compound	case	method	remark	result
a-InGaZnO4	Zn atom (neighbours O at 2.02, 2.04, 2.06, 2.18 and 2.19 Å; nearest metal In at 3.01 Å; 2.25 Å from the defect) at interstitial H (charge +1; as a hydroxyl; nearest metals Zn at 2.2 Å, In at 2.6 Å, Ga at 2.7 Å, In at 2.8 Å and Ga at 2.9 Å)	LAK ΔSCF on r2SCAN geometries	not checked against measurements; a learned potential made the glass; without the cell's charged background, about 0.2 eV higher per unit of positive charge	core-level Zn 2p binding-energy shift (relative to its element's mean in the defect-free film) 0.49 eV
amorphous indium gallium zinc oxide with an atomic ratio of In:Ga:Zn = 1:3:6	Zn atom (neighbours O at 1.94, 1.97, 1.99 and 2.02 Å; nearest metal Ga at 2.86 Å; 2.21 Å from the defect) at interstitial H (charge +1; as a hydroxyl; nearest metals Zn at 2.2 Å, Zn at 2.4 Å, Zn at 2.4 Å, Ga at 2.6 Å and Zn at 2.8 Å)	HSE06 ΔSCF on r2SCAN geometries	not checked against measurements; a learned potential made the glass; includes a lasting rearrangement of the glass; without the cell's charged background, about 0.2 eV higher per unit of positive charge	core-level Zn 2p binding-energy shift (relative to its element's mean in the defect-free film) 0.58 eV
amorphous Ga-Zn-O with Ga:Zn = 1:5	Zn atom (with a share of the trapped electrons; neighbours O at 1.95 and 2.11 Å; H at 2.01 Å; nearest metal Ga at 2.39 Å; 1.44 Å from the defect) at an O vacancy holding one H (charge -1; as H on metal; the missing O was bonded to 1 Ga and 3 Zn; nearest metals Zn at 1.4 Å, Zn at 1.9 Å, Zn at 2.0 Å, Ga at 2.3 Å and Zn at 3.3 Å)	LAK ΔSCF on r2SCAN geometries	not checked against measurements; a learned potential made the glass; it may ionize in a larger cell; metals trap two of the electrons, and in HSE06 such forms are almost never as stable as charge +1; without the cell's charged background, about 0.2 eV higher per unit of positive charge	core-level Zn 2p binding-energy shift (relative to its element's mean in the defect-free film) 0.15 eV
amorphous In-Zn-O with In:Zn = 1:1	Zn atom (neighbours O at 1.89, 1.90, 1.98 and 2.37 Å; nearest metal Zn at 2.81 Å; 2.37 Å from the defect) at interstitial H (charge +1; as a hydroxyl; nearest metals Zn at 2.4 Å, Zn at 2.6 Å, In at 2.6 Å, In at 2.8 Å and In at 3.0 Å)	LAK ΔSCF on r2SCAN geometries	not checked against measurements; a learned potential made the glass; without the cell's charged background, about 0.2 eV higher per unit of positive charge	core-level Zn 2p binding-energy shift (relative to its element's mean in the defect-free film) 0.54 eV
amorphous indium gallium zinc oxide with an atomic ratio of In:Ga:Zn = 2:1:1	Zn atom (with a share of the trapped electrons; neighbours O at 1.92, 2.00 and 2.18 Å; nearest metal Ga at 2.34 Å; 4.05 Å from the defect) at interstitial H (charge -1; as a hydroxyl; nearest metals Ga at 2.4 Å, In at 2.7 Å, In at 2.7 Å, In at 2.8 Å and In at 2.8 Å)	HSE06 ΔSCF on r2SCAN geometries	not checked against measurements; a learned potential made the glass; metals trap two of the electrons, and in HSE06 such forms are almost never as stable as charge +1; without the cell's charged background, about 0.2 eV higher per unit of positive charge	core-level Zn 2p binding-energy shift (relative to its element's mean in the defect-free film) -0.14 eV
amorphous In-Zn-O with In:Zn = 1:3	Zn atom (neighbours O at 1.97, 1.98 and 2.03 Å; H at 1.68 Å; nearest metal Zn at 2.91 Å; 1.68 Å from the defect) at an O vacancy holding one H (charge +1; as H on metal; the missing O was bonded to 1 In and 3 Zn; nearest metals Zn at 2.0 Å, Zn at 2.0 Å, In at 2.4 Å, Zn at 2.4 Å and Zn at 3.2 Å)	LAK ΔSCF on r2SCAN geometries	not checked against measurements; a learned potential made the glass; without the cell's charged background, about 0.2 eV higher per unit of positive charge	core-level Zn 2p binding-energy shift (relative to its element's mean in the defect-free film) 0.41 eV
amorphous Ga-Zn-O with Ga:Zn = 1:1	Zn atom (neighbours O at 1.93, 2.00 and 2.03 Å; H at 1.60 Å; nearest metal Ga at 2.90 Å; 1.6 Å from the defect) at interstitial H (charge -1; as H on metal; nearest metals Zn at 1.6 Å, Zn at 1.9 Å, Ga at 2.2 Å, Ga at 3.0 Å and Ga at 3.1 Å)	HSE06 ΔSCF on r2SCAN geometries	not checked against measurements; a learned potential made the glass; usually not the lowest form at this charge; without the cell's charged background, about 0.2 eV higher per unit of positive charge	core-level Zn 2p binding-energy shift (relative to its element's mean in the defect-free film) -0.01 eV
amorphous indium gallium zinc oxide with an atomic ratio of In:Ga:Zn = 1:3:2	Zn atom (neighbours O at 1.94, 1.95 and 2.14 Å; H at 1.67 Å; nearest metal Ga at 3.02 Å; 1.67 Å from the defect) at an O vacancy holding one H (charge +1; as H on metal; the missing O was bonded to 1 In, 1 Ga and 2 Zn; nearest metals Ga at 1.8 Å, Zn at 1.9 Å, In at 2.4 Å, Zn at 2.6 Å and Ga at 3.6 Å)	LAK ΔSCF on r2SCAN geometries	not checked against measurements; a learned potential made the glass; without the cell's charged background, about 0.2 eV higher per unit of positive charge	core-level Zn 2p binding-energy shift (relative to its element's mean in the defect-free film) 0.30 eV
wurtzite ZnO	Sc at the Zn position, charge +1, atom: Zn with 4 O at 1.95 to 2.02 Å, 3.2 Å from the defect	PBEsol ΔSCF on r2SCAN geometries	such values missed their lab check, which had only other elements	core-level Zn 2p binding-energy shift (relative to the perfect crystal) 0.50 eV
amorphous In-Ga-Zn oxide (In:Ga:Zn = 1:1:2)	Zn atom (neighbours O at 1.90, 1.98, 1.98 and 1.99 Å; nearest metal In at 3.01 Å; 2.33 Å from the defect) at interstitial H (charge +1; as a hydroxyl; nearest metals Zn at 2.3 Å, In at 2.6 Å, In at 2.8 Å, Ga at 2.8 Å and Zn at 3.3 Å)	r2SCAN ΔSCF	not checked against measurements; a learned potential made the glass; without the cell's charged background, about 0.2 eV higher per unit of positive charge	core-level Zn 2p binding-energy shift (relative to its element's mean in the defect-free film) 0.45 eV
amorphous In-Zn-O with In:Zn = 1:5	Zn atom (with a share of the trapped electrons; neighbours O at 1.95 and 2.03 Å; H at 1.78 Å; nearest metal Zn at 2.42 Å; 1.78 Å from the defect) at an O vacancy holding one H (charge -1; as H on metal; the missing O was bonded to 4 Zn; nearest metals Zn at 1.8 Å, Zn at 1.9 Å, Zn at 2.2 Å, Zn at 2.8 Å and Zn at 3.4 Å)	r2SCAN ΔSCF	not checked against measurements; a learned potential made the glass; it may ionize in a larger cell; metals trap two of the electrons, and in HSE06 such forms are almost never as stable as charge +1; without the cell's charged background, about 0.2 eV higher per unit of positive charge	core-level Zn 2p binding-energy shift (relative to its element's mean in the defect-free film) 0.61 eV
a-Al2O3/a-InGa3Zn2O8 stack	Zn atom (bonded to 4 O at 1.92 to 2.06 Å; 1.7 Å into the amorphous InGa3Zn2O8 from the interface) in a stack	PBEsol ΔSCF on HSE06 geometries	atoms' shifts narrowly missed their lab check; one small model of the interface	core-level Zn 2p binding-energy shift (relative to the mean line inside the amorphous InGa3Zn2O8) -0.14 eV; initial-state part of the Zn 2p shift (relative to the mean line inside the amorphous InGa3Zn2O8) -0.07 eV; final-state (screening) part of the Zn 2p shift (relative to the mean line inside the amorphous InGa3Zn2O8) -0.07 eV